First-principles data

BaTiAs2 (P63/mmc) was studied in PBEsol+DMFT, where its largest local d moment surviving at long times in the paramagnet equals 0.028 μB, its instantaneous d-shell moment (maximum over sites) equals 1.492 μB and its quasiparticle mass enhancement 1/Z equals 1.094.